DFT results

orthorhombic HfZrSn (Pnma, No. 62), neutral Hf on the Sn site (Hf_Sn), supercell size: 24 atoms / DFT-r2SCAN / average outward displacement of the defect's nearest neighbors: 0.022 Å / max. displacement of host atoms: 0.211 Å
hexagonal Zr4SnC2Sb (P-6m2, No. 187), neutral vacancy on the Zr sublattice (V_Zr) (site 1 of 2), supercell size: 32 atoms / DFT-r2SCAN / average outward displacement of the defect's nearest neighbors: 0.134 Å / max. displacement of host atoms: 0.134 Å
tetragonal Mg2RhAu (P4/mmm, No. 123), neutral vacancy on the Rh sublattice (V_Rh), supercell size: 32 atoms / DFT-r2SCAN / average outward displacement of the defect's nearest neighbors: -0.005 Å / max. displacement of host atoms: 0.061 Å
rhombohedral Zr7CrN8 (R-3m, No. 166), neutral Cr on the Zr site (Cr_Zr) (site 1 of 4), supercell size: 48 atoms / DFT-r2SCAN / average outward displacement of the defect's nearest neighbors: -0.093 Å / max. displacement of host atoms: 0.095 Å